DFT results

When RhSc2Y in Cmcm is calculated with r2SCAN, the Drude plasma frequency is 2.14 eV, the rms Fermi velocity ⟨v_F²⟩^(1/2) is 1.96 ×10⁵ m/s, the product of resistivity and mean free path is 23.3 ×10⁻¹⁶ Ω m², the smallest principal plasma frequency is 1.65 eV, the highest plasma frequency ωp in any direction is 2.38 eV and the product of bulk resistivity and mean free path (ρ0λ) along the optimal axis is 19.2 ×10⁻¹⁶ Ω m². When PbBaBr2F2 in P4mm is calculated with r2SCAN, the non-SOC r2SCAN band gap is 3.73 eV.